Crystal & Symmetry & Functional & Result \\
\hline
La4RuPd & C2/c & r²SCAN & mean Bader basin volume (La) 28.4 Å³; mean Bader basin volume (Ru) 26.7 Å³; mean Bader basin volume (Pd) 34.9 Å³ \\
Fr2CoCrS4 & Fddd & r2SCAN+rVV10 & mean Bader basin volume (Fr) 41.7 Å³; mean Bader basin volume (Co) 12.4 Å³; mean Bader basin volume (Cr) 10.3 Å³; mean Bader basin volume (S) 32.4 Å³ \\
stronalsite (Na$_{2}$SrAl$_{4}$Si$_{4}$O$_{16}$) & - & r²SCAN & mean Bader basin volume (Na) 9.0 Å³; mean Bader basin volume (Sr) 17.5 Å³; mean Bader basin volume (Al) 3.5 Å³; mean Bader basin volume (Si) 2.8 Å³; mean Bader basin volume (O) 17.9 Å³ \\
RbCeTe$_{4}$ & P4/nbm & r2SCAN+rVV10 & mean Bader basin volume (Rb) 29.9 Å³; mean Bader basin volume (Ce) 22.1 Å³; mean Bader basin volume (Te) 41.9 Å³ \\
Ba$_{2}$PdTeO$_{6}$ & C2/m & r²SCAN & mean Bader basin volume (Ba) 23.0 Å³; mean Bader basin volume (Pd) 14.4 Å³; mean Bader basin volume (Te) 8.5 Å³; mean Bader basin volume (O) 13.4 Å³ \\
SrRuSn$_{3}$ & I4mm & r²SCAN & mean Bader basin volume (Sr) 20.4 Å³; mean Bader basin volume (Ru) 24.4 Å³; mean Bader basin volume (Sn) 28.2 Å³ \\
C17H8AgF3N2O3S & P-1 & r2SCAN+rVV10 & mean Bader basin volume (Ag) 22.6 Å³; mean Bader basin volume (C) 10.5 Å³; mean Bader basin volume (O) 17.5 Å³; mean Bader basin volume (N) 20.2 Å³; mean Bader basin volume (H) 6.4 Å³; mean Bader basin volume (S) 4.7 Å³ \\
Rb$_{4}$Pu$_{3}$SnTe$_{8}$ & R$\bar{3}$m & r2SCAN+rVV10 & mean Bader basin volume (Rb) 30.1 Å³; mean Bader basin volume (Pu) 23.3 Å³; mean Bader basin volume (Sn) 26.3 Å³; mean Bader basin volume (Te) 49.4 Å³ \\